DD-PBE0 on HSE06 geometries run on wurtzite AlN in P63mc, Ag on Al's site, charge -1, spin 1/2, about C3v symmetry, nucleus: Al with 4 N at 1.89 to 1.91 Å, 7.09 Å from the atom with the most spin finished: quadrupole coupling constant C_Q(²⁷Al) = 1.29 MHz, spin density integrated over the atom's Voronoi cell = 0.004 electrons
HSE06 run on alpha-Al₂O₃ in R3̄c, tantalum at an interstitial site, charge +2, spin 1/2, about Ci symmetry, nucleus: Al with 6 O at 1.80 to 2.01 Å, 2.9 Å from the atom with the most spin, mean of 2 alike (remark: this charge is never the stable one; the sign means little, as η is near 1) finished: quadrupole coupling constant C_Q(²⁷Al) = -3.31 MHz, EFG asymmetry parameter η = 1
HSE06 run on cubic Y₂O₃ in Ia3̄, aluminum atom occupying an yttrium lattice site complexed with an oxygen monovacancy, charge -1, spin 1/2, on the Y site with 6 O at a mean 2.28 Å, about C1 symmetry, nucleus: Al with 2 O at 1.80 to 1.81 Å, part of the defect, 3.31 Å from the atom with the most spin finished: quadrupole coupling constant C_Q(²⁷Al) = 20.7 MHz, EFG asymmetry parameter η = 0.43, spin density integrated over the atom's Voronoi cell = 0.108 electrons, s-projected spin magnetization within the atom's PAW sphere = -0.012 electrons, atomic p spin population ρ_p (PAW sphere) = 0.015 electrons, integrated d spin density inside the atomic PAW sphere = 0.007 electrons
r²SCAN on HSE06 geometries run on HfZrO₄ in Pc, aluminum atom occupying a hafnium lattice site complexed with a titanium atom occupying a hafnium lattice site, polar orthorhombic phase, Hf and Zr in alternate (001) planes, charge 0, spin 1/2, about C1 symmetry, nucleus: Al with 6 O at 1.87 to 2.02 Å, part of the defect, 1.87 Å from the atom with the most spin (remark: a lower, rearranged state exists) finished: quadrupole coupling constant C_Q(²⁷Al) = -5.14 MHz, spin density integrated over the atom's Voronoi cell = -0.009 electrons
PBEsol on HSE06 geometries run on β-Si₃N₄, aluminum atom occupying a silicon lattice site complexed with a boron atom occupying a silicon lattice site, charge -1, spin 1/2, about Cs symmetry, nucleus: Al with 4 N at 1.82 to 1.90 Å, part of the defect, 1.9 Å from the atom with the most spin finished: quadrupole coupling constant C_Q(²⁷Al) = -4.76 MHz, spin density integrated over the atom's Voronoi cell = 0.001 electrons
PBEsol on HSE06 geometries run on monoclinic HfO₂, aluminum atom occupying a hafnium lattice site complexed with a lanthanum atom occupying a hafnium lattice site, charge -1, spin 1/2, about C1 symmetry, nucleus: Al with 6 O at 1.85 to 2.22 Å, part of the defect, 1.87 Å from the atom with the most spin (remark: this charge is never the stable one) finished: quadrupole coupling constant C_Q(²⁷Al) = -4.34 MHz, spin density integrated over the atom's Voronoi cell = -0.003 electrons
HSE06 run on rutile GeO2 in P42/mnm, Al on Ge's site next to a vacancy of O, charge 0, spin 1/2, about C2v symmetry, nucleus: Al with 5 O at 1.77 to 1.86 Å, part of the defect, 3.72 Å from the atom with the most spin (remark: this charge is never the stable one) finished: quadrupole coupling constant C_Q(²⁷Al) = 5.88 MHz, EFG asymmetry parameter η = 0.81, spin density integrated over the atom's Voronoi cell = 0.035 electrons, atomic p spin population ρ_p (PAW sphere) = 0.001 electrons, integrated d spin density inside the atomic PAW sphere = 0.001 electrons